Calculated properties

We ran r²SCAN on Pt2Ti2GeSi (R3m, no. 160) and found that its me* is 0.57 m₀.

We ran LDA on neutral nickel on the tellurium site (NiTe) in NiTe2 (Pa-3, no. 205) (24-atom host supercell, Te-rich regime) (remark: doubtful: it includes the strain energy of another functional's geometry) and found that its defect formation enthalpy ΔHf is 2.96 eV.

We ran PBE0@PBE on the (11-20) surface plane of Mg3P2 (P-3m1, no. 164) (10.3 Å thick film) and found that its ionization potential is 5.13 eV.

We ran GGA-PBEsol on TiCr2S4 (C2/m, no. 12) and found that its formation energy from the elements is -0.97 eV atom⁻¹.

When the (110) surface plane of half-Heusler FeTaSb (18.9 Å thick film) is calculated with WC (remark: doubtful: it includes the strain energy of another functional's geometry), the γ_surf is 2.42 J/m2.

We ran GGA-PBEsol on the (100) surface of CaC2-type LuC2 (I4/mmm) (5.3 Å film) and found that its γ_surf is 1.50 J/m2.

We ran GGA-PBEsol on the (001) surface plane of NiRuSi2 (P2_1, no. 4) (4.6 Å thick film) and found that its γ_surf is 2.07 J/m2.

When the (010) surface of GeSi2N4 (P21/m) (5.9 Å film) is calculated with LDA, the conduction band minimum below the vacuum level is 4.76 eV.

We ran SevenNet-0 (machine-learned potential) on the (001) surface plane of TiHfO4 (P2_1, no. 4) (10.1 Å thick film) and found that its γ_surf is 2.23 J/m2.

We ran GGA-PBEsol on the (10-10) surface of R8 Ge (R-3) (6.4 Å film, hydrogen-capped) and found that its surface energy γ relative to the bulk crystal and gas-phase H2 is 0.407 J/m2.

We ran PET-OMat-S+D3(BJ) (machine-learned potential) on tin replacing antimony (SnSb) (3-fold site) in Sb2SSeTe (R3m, no. 160) (1/14 substitution) and found that its energy of substitution is -0.44 eV.

We ran GGA-PBE on the (010) surface plane of SnCuAg2 (P2_1/m, no. 11) (6.9 Å thick film) and found that its workfunction is 4.32 eV.

We ran GGA-PBE on AgAl (R-3m, no. 166) and found that its calculated band gap Eg is 0.00 eV.

When TiWBSe (P-6m2) is calculated with GGA-PBEsol, the unit cell dimension a is 3.291 angstrom and the c-axis lattice parameter is 11.69 angstrom.

When Ti2FeS4 (C2/m, no. 12) is calculated with GGA-PBEsol, the formation energy from the elements is -1.27 eV atom⁻¹.

When bismuth replacing silicon (BiSi) (site 2 of 2) in SnGeSiN4 (Pm, no. 6) (1/4 substitution) is calculated with PBE+D3(BJ), the calculated gap between the highest occupied and lowest unoccupied levels is 0.000 eV.

We ran LAK on copper replacing iridium (CuIr) in IrRu5 (R32, no. 155) (1/4 substitution) (remark: doubtful: it includes the strain energy of another functional's geometry) and found that its energy of substitution is 1.21 eV.

We ran GGA-PBE on the (11-20) surface of Cd2SeTe (P3m1) (4.5 Å film) and found that its calculated band gap Eg is 2.15 eV.

We ran GGA-PBEsol on neutral carbon on the silicon site (CSi) (next to 2 C) in Si3C (P-4m2, no. 115) (biaxial ε∥ = +1.2% on (001), 32 atoms/cell) and found that its average outward breathing displacement of the defect's nearest neighbours is -0.317 angstrom and its maximum atomic displacement in the host lattice is 0.317 angstrom.

We ran HSE06@PBE on a freestanding sheet of Ga8Se5S3 (Cm, no. 8) (2 layers thick) and found that its calculated minimum direct energy gap is 2.485 eV.

When the (11-20) surface of IrCuAl3 (P3m1) (8.4 Å film) is calculated with GGA-PBE, the average distance from each atom to its closest neighbor is 2.481 angstrom, the vertical distance between the film's topmost and bottommost nuclei is 6.425 angstrom and the minimum distance between any two atoms is 2.419 angstrom.

We ran PET-OMat-S (machine-learned potential) on neutral silicon on the tin site (SiSn) in SnSi3Ge4 (R3m, no. 160) (32-atom simulation cell, with respect to the elemental phases) and found that its defect formation enthalpy ΔHf is -0.31 eV.

We ran r²SCAN+D3(BJ)-ATM on Ti2GeSiO8 (C2) and found that its harmonic mean of the directional hole effective masses is 2.105 m₀.

We ran SevenNet-l3i5+D3(BJ) (machine-learned potential) on a sheet of BiSbSe3 (R3m) (2 layers) and found that its energy of cleavage is 0.41 J/m2.